First-principles data

r2SCAN gives Sr4Ca3Ir2 in C2/m a mean Bader atomic volume of strontium of 32.3 Å³, a mean Bader atomic volume of calcium of 29.6 Å³ and a mean Bader atomic volume of iridium of 52.2 Å³. r2SCAN gives YTa2Ga2 in I4/mmm a mean Bader atomic volume of yttrium of 15.9 Å³, a mean Bader atomic volume of tantalum of 19.6 Å³ and a mean Bader atomic volume of gallium of 21.4 Å³.